According to DFT-r2SCAN, fcc Pt (+3% [111] uniaxial strain) (remark: doubtful) has a resistivity at 300 K of 11.8 μΩ cm. In the lab, unstrained Pt (fcc, Fm-3m) shows a resistivity of 9.83 μΩ cm (273 K).